crystal; space group; case; method; remark; result
interstitial fluorine at the Σ = 5 (310)[001] symmetrical tilt grain boundary in Al3Sc (L12 structure); -; 1 solute atom per 1.06 nm²; PBEsol; "not checked against measurements; on the faces it's nearly two separate defects"; Rice-Wang change in work of separation per solute atom, solute at its most stable site on either fracture surface (negative if embrittling) -1.90 eV
reaction Al(CH3CH(CH2)CH3)* → Al* + CH3CH(CH2)CH3* on Al/Ru-terminated RuAl(110); -; -; optB88-vdW//rev-vdW-DF2; this method puts whole depositions too far uphill; reaction energy E_rxn, non-interacting separate adsorbates 0.25 eV
AlN (0001) face bearing H2O on one in four first-layer Al atoms and OH on all the others, once it has adsorbed 4.0 HCl/nm²; -; surface unit cell of 1.00 nm²; rev-vdW-DF2//r²SCAN+rVV10; "a rebuilt layer, which a real surface needn't reach; the polar slab has an unscreened field; the starting surface has a lower form"; E_vac(modified) − E_vac(unmodified), each relative to the potential deep in the slab 0.95 eV
F on O's site in amorphous In-Zn oxide (In:Zn = 5:1); -; at an O site originally bonded to Zn at 1.93 Å, In at 2.10 Å, In at 2.14 Å; HSE06; "a learned potential made the glass; not checked against measurements; one site in one model"; Fermi level, counted upwards from the conduction band minimum, at which the ion takes two electrons and parts into a neutral O vacancy and a distant ion (charge +1) 1.51 eV
amorphous In-Ga-Zn-O (In:Ga:Zn = 2:3:1); -; "H atom (of a hydroxyl; nearest O at 0.974 and 2.18 Å; its O has Ga at 1.97 Å (which has 5 O), Ga at 1.97 Å (5 O)) at interstitial H (charge +1; as a hydroxyl; nearest metals Ga at 2.4 Å, Ga at 2.5 Å, Ga at 2.9 Å, Ga at 2.9 Å and In at 3.4 Å)"; HSE06 on r²SCAN geometries; "such values missed their lab check, which had only other elements; a learned potential made the glass"; "NQCC C_Q for ²H 0.274 MHz; quadrupolar asymmetry 0.05"
antiparallel, AbC CbA-stacked bilayer with MgBr2 over SnSe2; -; atomic planes listed from the bottom, A/B/C for anions, layers strained to share one in-plane unit cell; LDA; not checked against measurements; "total energy minus that of the AbC AcB-stacked structure 51.76 meV per unit cell; interlayer distance between facing atomic planes 3.765 angstrom; Δφ (electrostatic potential in vacuum, above minus below) 63.5 mV"
reaction Al(N(CH3)2)2* + ZrCpCl3* → Al(N(CH3)2)2Cl* + ZrCpCl2* on Al-terminated D023-ZrAl3(110); -; -; rev-vdW-DF2; -; "Zr–Cl distance in the transition state, breaking bond 2.60 angstrom; transition-state Al–Cl distance for the bond being formed 3.56 angstrom; magnitude of the imaginary frequency at the transition state in the rigid-slab approximation 19 1/cm; net atomic Bader charges summed over the adsorbate in the transition state -1.83 e; zero-point energy correction to the forward activation energy 0.00 eV"
Ru(0001), with a full layer of H in fcc hollows; -; "C atom (in C12H31MoN4, which has no bond to the surface; bonded to 3 H and N; C-N 1.48 Å; one of 3 alike) of reacted Mo(NtBu)2(NMe2)2 (turned into C12H31MoN4 (with H from the slab, with no bond to the surface)), coverage 0.63 per nm²"; PBEsol ΔSCF on r²SCAN+rVV10 geometries; "not checked against measurements; other products may be lower; a charge-transfer final state, so the main line may lie higher"; core-level C 1s binding-energy shift (relative to C bonded to 3 H and N in gaseous Mo(NtBu)2(NMe2)2, after adding the adsorbate-free surface's work function) 0.70 eV
ordered Hf0.5Zr0.5O2; Pc, monoclinic; defect pair of a Ta substitutional on Hf and a N substitutional on O, polar orthorhombic phase, Hf and Zr in alternate (001) planes, charge -1, spin 1/2, on the O site with 2 Hf and 2 Zr at a mean 2.19 Å, about C1 symmetry, nucleus: Ta with 1 N at 2.03 Å and 6 O at 2.06 to 2.35 Å, part of the defect and with the most spin; PBEsol on HSE06 geometries; "transition-metal guests' couplings missed their lab check; much of the isotropic part may be the PAW potential's error; the PAW potential made test molecules' isotropic parts too large; the orbital term is left out, and may be large; the isotropic part lacks core polarization"; ¹⁸¹Ta isotropic hyperfine constant a -193 MHz
monoclinic zirconium(IV) oxide; P21/c, monoclinic; Ga substitutional on Zr, charge 0, spin 1/2, about C1 symmetry, nucleus: O with 3 Zr at 2.05 to 2.20 Å, 2.73 Å from the atom with the most spin; DD-PBE0 on HSE06 geometries; "a lower, rearranged state exists; the sign means little, as η is near 1"; ¹⁷O quadrupolar coupling constant CQ -1.23 MHz
solid Ga2(C5H4N)2(Me)4 (C5H4N has SMILES [c-]1ccccn1); -; crystalline molecular solid, C2/c, 4 formula units per primitive unit cell, crystallographic disorder removed in the model; r²SCAN+rVV10//rev-vdW-DF2; "the same calculation in rev-vdW-DF2 missed its lab check on differences between like compounds; melting and decomposition are ignored"; "decadic logarithm of the saturation pressure p_sat in Pa at 25 °C -4.1; decadic logarithm of the saturation pressure p_sat in Pa at 100 °C 0.0; decadic logarithm of the saturation pressure p_sat in Pa at 150 °C 2.0; decadic logarithm of the saturation pressure p_sat in Pa at 200 °C 3.5; temperature for a sublimation pressure of 1 Torr 428 K"
ordered Mg0.5Zn0.5O; Pmc21, orthorhombic; Cr substitutional on Zn, ordered phase of the alloy; r²SCAN with HSE06 band edges; "less sure for a partly filled d or f shell; an unsure finite-size correction; the host's gap may be too narrow; this method missed its lab check"; "double donor level (+/2+) above Ev 1.97 eV; double donor level (+/2+) below Ec 1.90 eV"